[PBE+D3(BJ)] ordered Rb₀.₅K₀.₅Br (P4/mmm, no. 123): cell volume per atom = 32.7 Å3/atom
[PBEsol] ordered AlP₀.₅As₀.₅ (112̄0) surface (R3m, no. 160), 6.0 Å film: ionization potential (IP) = 5.46 eV